Computed values

formula, system, functional, remark, result
hafnon (HfSiO₄), "Si(Hf) defect, net spin 2 μB at charge +2 and 1 μB at charge +1", HISS, the same atoms are lower as another defect, mass-weighted displacement ΔQ between the charge states (+2/+1) 2.83 amu^½ Å; largest displacement of an atom between the charge states (+2/+1) 0.15 Å
Zn₂SiO₄ with an amorphous structure, "reaction Zn-O + NH3 → Zn-NH2 + H-O of one molecule with one Zn-O bond, at one 2.07 Å bond picked as typical, with the attacked Zn bonded to 4 O, and the leaving O to 1 Si and 3 Zn at angles of 98°, 113° and 121° to the bond, in the product", r²SCAN+rVV10, a learned potential made the glass; other bonds change too, distance from the attacked Zn to the leaving O 3.57 Å; distance from the attacked Zn to the molecule's N 2.17 Å; distance from the molecule's N to the transferred H 2.52 Å; distance from the leaving O to the transferred H 1.01 Å